Simulation summary

Calculations on CdInAsS (No. 156) with r2SCAN+rVV10 yield a V/N of 26.7 Å³ per atom.